Simulation summary

Crystal & Space group & System & Method & Remark & Result \\
\hline
monoclinic ZrO2 & P21/c & Si on Zr's site next to interstitial O, charge +1, spin 1/2, about C1 symmetry & HSE & - & total spin population on the O atoms 1.01 electrons; total spin population on the Si atoms -0.01 electrons; total spin population on the Zr atoms 0.00 electrons \\
rutile TiO2 & P42/mnm & Zn on Ti's site, charge -1, spin 1/2, about Cs symmetry & DD-PBE0 on HSE06 geometries & this charge is never the stable one & total spin population on the O atoms 1.06 electrons; total spin population on the Ti atoms -0.07 electrons; total spin population on the Zn atoms 0.00 electrons \\
zircon-type ZrSiO4 & - & P–Y defect pair (P_Si–Y_Zr), +1 charge state, S = 1/2, symmetry close to Cs & r2SCAN on HSE06 geometries & - & total spin population on the O atoms 1.06 electrons; total spin population on the P atoms 0.00 electrons; total spin population on the Si atoms -0.03 electrons; total spin population on the Y atoms 0.00 electrons; total spin population on the Zr atoms -0.03 electrons \\
rutile SnO2 & P42/mnm & vanadium on the Sn site, charge 0, spin 1/2, about D2h symmetry & DD-PBE0 on HSE06 geometries & - & total spin population on the O atoms -0.03 electrons; total spin population on the Sn atoms 0.03 electrons; total spin population on the V atoms 1.00 electrons \\
zincite (ZnO) & - & S–vacancy defect pair (S_O–V_Zn), -1 charge state, S = 1/2, symmetry close to Cs & HSE & this charge is never the stable one & total spin population on the O atoms 0.37 electrons; total spin population on the S atoms 0.56 electrons; total spin population on the Zn atoms 0.07 electrons \\
cubic Y2O3 & - & vanadium on the Y site, S = 3/2 center of charge -1 and roughly S6 symmetry, on the Y site coordinated by 6 O at 2.28 Å on average & DD-PBE0 on HSE06 geometries & - & total spin population on the O atoms 0.21 electrons; total spin population on the V atoms 2.77 electrons; total spin population on the Y atoms 0.02 electrons \\